Simulation summary

zinc blende GaN, H interstitial (H_i) by r2SCAN with HSE06 band edges => (-/+) CTL above the VBM 2.65 eV, (-/+) CTL below the CBM 0.35 eV
3C-SiC in F-43m, B on Si's site next to a vacancy of Si by HSE06 (remark: B_Si–v_Si can rearrange into a lower defect) => (2-/-) CTL above the VBM 1.85 eV, (2-/-) CTL below the CBM 0.38 eV
Hf3ZrSe8 in R-3m by r2SCAN+rVV10 => monolayer EA 5.04 eV, layer height h from lowest to highest nucleus 3.12 Å, layer strain upon isolation from the bulk 0.0 %, centre-to-centre layer separation in the crystal 6.36 Å, shortest interatomic distance between layers 3.89 Å
Mn(H2PO4)2·2H2O(100) surface in P21/c, monoclinic, outermost layer half a layer of O, subsurface H, from the bulk band edges by r2SCAN+U+rVV10 => electron affinity χ 2.57 eV
magnetite (Fe3O4) in Fd-3m, (100) surface, ending in half a plane of Fe over Fe2O4 by r2SCAN => isotropic part of the surface stress tensor (positive for tension) 0.0 N/m
baddeleyite (ZrO2), Y replacing Zr neighboring Y replacing Zr (Y_Zr–Y_Zr) by HSE06 => metastable (-/0) CTL above the VBM 1.52 eV, metastable (-/0) CTL below the CBM 3.69 eV, metastable (2-/-) CTL above the VBM 0.75 eV, metastable (2-/-) CTL below the CBM 4.46 eV
chalcopyrite MgSiP2, C replacing P (C_P), at the allowed chemical potentials that minimize its formation energy by r2SCAN with HSE06 band edges (remark: further charges may be stable) => E_form (EF at midgap) 2.22 eV
filled skutterudite CeFe4P12, Ge replacing P (Ge_P) by r2SCAN with HSE06 band edges => (-/0) CTL above the VBM 0.01 eV, (-/0) CTL below the CBM 1.15 eV
barium nickel germanide BaNiGe in Pnma, orthorhombic, (101)-oriented surface, outermost layer Ba, subsurface BaGe by r2SCAN => isotropic part of the surface stress tensor (positive for tension) 0.6 N/m
yttrium tungsten nitride YWN3 in P21/m, monoclinic, (100)-oriented surface, outermost layer N, subsurface Y by r2SCAN => surface energy σ 1.39 J/m²
B1 N1 in F-43m, cubic, N vacancy neighboring C replacing B (V_N–C_B) by HSE06 (remark: C_B–v_N can rearrange into a lower defect; v_N can rearrange into a lower defect) => E_bind for Fermi level at the valence band maximum (positive if bound) -1.21 eV, E_bind for Fermi level in the middle of the gap (positive if bound) 0.26 eV, E_bind for neutral defects (positive if bound) 3.53 eV
P1 S4 Y1 in I41/acd, tetragonal by r2SCAN => formation enthalpy -1.22 eV atom⁻¹
Bi1 Sb3 Te6 in Cm, monoclinic, Te vacancy (V_Te), Wyck. 2a, frac. coords. 0.77 0 0.59, most defect-favoring growth limit by r2SCAN+rVV10 with HSE06 band edges (remark: further charges may be stable) => E_form (EF at midgap) 1.58 eV
cordierite (Mg2Al4Si5O18), Mg-on-Al antisite (Mg_Al), Wyckoff site 8k, x = 0.25, y = 0.25, z = 0.25 by r2SCAN with HSE06 band edges (remark: further charges may be stable) => number of unpaired electrons in the 0 charge state 1, number of unpaired electrons in the -1 charge state 0.00
rhodium germanide Rh2Ge in Pnma, orthorhombic, Rh diffusing interstitially, path: the easiest that leads in all three directions by r2SCAN on a learned potential's paths => 3D migration barrier 0.97 eV
rubidium zirconium molybdenum oxide Rb2ZrMo3O12 in C2/c, monoclinic, (100)-oriented surface, outermost layer O, subsurface O and Rb by r2SCAN => O surface-atom displacement along the outward normal, referenced to the slab center -0.05 Å